r2SCAN+rVV10 gives H2 adsorbed on a full inhibitor layer of isopropanol (bound by iPrOH + OH* → C3H7O* + H2O; 3.6 per nm²) on a-Al2O3 slab with 7.2 surface OH per nm² (1.11 nm² cell) (remark: one patch of a glass that a learned potential made; the slab has a lower form) a minimum H(molecule)–Al(surface) distance of 2.85 Å and a net Bader charge on the adsorbed molecule of -0.01 e.